1. ZrHf2TaSi8 (space group C222), on the lattice of ZrTi2TaSi8: WC N(E) within ~0.4 eV of E_F 0.237 states/eV per atom
2. MoC2 (space group P6222, hexagonal): DFT (LDA) calculated density 7.891 g/cc, average nearest-neighbor distance ⟨d_NN⟩ 2.113 Å, cell length a 4.028 Å, cell length c 5.390 Å, mean bond length between the C site and its 10 nearest neighbours 2.248 Å
3. ScSbSeTe2 (space group Cm, monoclinic): DFT-PBEsol mean bond length between the Sc site and its 6 nearest neighbours 2.862 Å
4. Ta2NbCN2 (space group Cm, monoclinic): revTPSS N(E) within ~0.4 eV of E_F 0.232 states/eV per atom
5. BaTiO2S (space group Pm): DFT-PBE theoretical direct band gap 1.806 eV
6. rock-salt titanium carbide (space group Fm-3m, cubic): DFT-PBE (remark: without LO-TO splitting) highest optical phonon frequency at Γ 512 cm^-1
7. Hf3Al3C5 (space group P63/mmc, hexagonal): DFT-r2SCAN cell length a 3.314 Å, cell length c 27.35 Å, calculated density 8.636 g/cc, average nearest-neighbor distance ⟨d_NN⟩ 2.123 Å
8. Cd2Zn2SeSTe2 (space group P3m1, trigonal): revPBE conduction-band effective mass 0.12 mₑ
9. TiNb4Ru5 (space group P4/mmm), +3.6% shear strain between [001] and [100]: PET-OMat-S (machine-learned potential) strain energy 3.928 meV/atom, tangential stress 2.212 GPa
10. Mg2Ag3In3 (space group P-6m2, hexagonal), (0001) plane strained biaxially by +2.4%: DFT-PBE lattice strain Δd/d_0 of the (0001) planes -2.016 %
11. sapphire (aluminum oxide), (0001) plane strained biaxially by -3.6%: GLLB-SC hole effective mass m_h* harmonically averaged over directions 1.103 mₑ
12. AsGaSe2Te (space group R3m, rhombohedral): DFT (LDA) DOS at E_F 0.070 states/eV per atom